Computed values

Task: estimate the r2SCAN+rVV10 result for a Co atom (in C11H10Co2O5; bonded to 5 C and Co, and to Al of the surface) of the adsorbed product of the step CCTBA → CO* + C11H10Co2O5* (CCTBA dissociates at its Co-C bond) on bare alpha-Al₂O₃ (0001) (adsorbate coverage of 0.73 per nm²) (remark: the product may have lower forms).
Answer: minimum Co–C bond length 1.75 Å, maximum Co–C bond length 2.06 Å, r(Co-Co) 2.52 Å, r(Co_ads–Al_surf) 2.65 Å and height along the surface normal, measured from the adsorbate-free slab's topmost heavy atom 3.0 Å

Q: What does r2SCAN+rVV10 give for a Co atom (in C12H10Co2O6; bonded to 6 C and Co) of reacted dicobalt hexacarbonyl tert-butylacetylene (rearranged) on clean monoclinic HfO₂(1̄11) surface (adsorbate coverage of 0.76 per nm²) (remark: other products may be lower)?
A: The minimum Co–C bond length is 1.74 Å, the maximum Co–C bond length is 2.19 Å, the r(Co-Co) is 2.44 Å and the height along the surface normal, measured from the adsorbate-free slab's topmost heavy atom is 3.0 Å.

Q: What does r2SCAN+rVV10 give for a Co atom (in C12H9Co2O6; bonded to 5 C and Co; one of 2 alike) of reacted dicobalt hexacarbonyl tert-butylacetylene (split into C12H9Co2O6 (on N and Si) and H (on N)) on bare β-Si₃N₄ (0001) surface (adsorbate coverage of 0.67 per nm²) (remark: the surface is metastable, as it has a lower form; other products may be lower)?
A: The minimum Co–C bond length is 1.74 Å, the maximum Co–C bond length is 1.95 Å, the r(Co-Co) is 2.50 Å and the height along the surface normal, measured from the adsorbate-free slab's topmost heavy atom is 2.3 Å.